First-principles data

crystal  symmetry  theory  E_form [eV/atom]
MgO4Te  I41md  DFT-r2SCAN  -1.73
BrClGdI  P-1  r²SCAN+D4  -2.12
AcAlN2  P21/c  r²SCAN+rVV10  -1.52
Ho-Ir-Ga compound Ho3Ir3Ga8  Immm  DFT-r2SCAN  -0.75
K4InCl5 (potassium indium chloride)  I4/m  r²SCAN+rVV10  -2.01
Hf2N2O  Ibca  DFT-r2SCAN  -2.46
Ru2Os2B3 (ruthenium osmium boride)  R3m  DFT-r2SCAN  -0.23
Rb2Mg3O4 (rubidium magnesium oxide)  Ibam  DFT-r2SCAN  -2.26
BeSbF5  P4/n  r²SCAN+rVV10  -2.88
CaTiBr6 (calcium titanium bromide)  C2  rev-vdW-DF2  -1.50
Al2Ge2MgSe6  I-42m  r²SCAN+rVV10  -0.77
Re-Pb compound Re47Pb  P-62m  DFT-r2SCAN  0.06